Calculated properties

HSE06 on r2SCAN+rVV10 geometries gives tetragonal (P42/nmc) ZrO2 with uncompensated vacancies on 1.56% of the O sites (clamped to the polar phase's (001) plane at +2% biaxial strain, in its own lowest orientation, Zr32O63 cell) (remark: the same calculation in r2SCAN+rVV10 missed its lab check; the tetragonal cell is distorted, and is tetragonal only on average) an energy relative to the polar orthorhombic Pca2_1 film of -47.5 meV per formula unit.

PBEsol predicts that t-phase HfO2 (P42/nmc) with 6.25% La (cation-site basis) and 1.56% compensating O vacancies (O-site basis) (clamped to the polar phase's (111) plane at +2% biaxial strain, in its own lowest orientation, one quasi-random Hf30La2O63 cell) (remark: the same calculation in r2SCAN+rVV10 missed its lab check; the tetragonal cell is distorted, and is tetragonal only on average) has an energy relative to the polar orthorhombic Pca2_1 film of 7.9 meV per formula unit.